PBEsol gives diffusion of the pair of substitutional Sn and a vacancy on Si sites along the (131) twin boundary in C54 TiSi2 (with a the shortest axis and c the longest) (remark: not checked against measurements) a segregation energy from the same defect in bulk TiSi2 (negative if bound) of -1.50 eV.
PBEsol gives N diffusion along the coincidence interface of Cu(111) with N-terminated WC-type TaN(0001) (matched at 4:3 surface cells, rotated by 30°, TaN strained by -0.6% and -0.6%) (remark: the same calculation in r2SCAN missed its lab check; an idealized interface) an activation energy including any defect formation (along [-101]) of 1.10 eV, an activation energy including any defect formation (along [1-21]) of 1.10 eV, an activation energy in the easiest direction minus the bulk's of 0.02 eV and an activation energy in the easiest direction minus the bulk's, plus the segregation energy of -0.01 eV.
detailed balance with unit sticking on optB88-vdW//rev-vdW-DF2 gives adsorbed HN(CH3)2 on the Al/Cu-terminated (001) facet of the η2 phase of CuAl (lattice parameters a > c > b) (remark: the same calculation in rev-vdW-DF2 missed its lab check on binding energies) a log10 of the desorption rate constant in s⁻¹ (200 °C) of 2.5, a log10 of the desorption rate constant in s⁻¹ (300 °C) of 4.9 and a log10 of the desorption rate constant in s⁻¹ (400 °C) of 6.6.
r2SCAN gives Hf on Al's site next to a vacancy of O in alpha-Al2O3 in R-3c (charge +1) (remark: the vacancy's electrons may be shared out unevenly) a Bader charge of O (one atom 2.7 Å from the defect's centre) of -1.69 e, a Bader charge of O (mean over 2 atoms 2.8 Å from the defect's centre) of -1.68 e, a Bader charge of O (one atom 2.9 Å from the defect's centre) of -1.67 e, a Bader charge of O (one atom 3.0 Å from the defect's centre, the lower in value of 2 sorts there) of -1.68 e, a Bader charge of O (one atom 3.0 Å from the defect's centre, the higher in value of 2 sorts there) of -1.60 e and a Bader charge of O (one atom 3.2 Å from the defect's centre) of -1.70 e.